Simulation summary

compound, theory, remark, segregation energy relative to the same defect in bulk IrAl (negative = favourable) [eV]
intergranular diffusion of Ir_i along the (111)[1-10] symmetric tilt CSL boundary (Σ = 3) in the CsCl-type phase of IrAl, r²SCAN, not checked against measurements, -8.91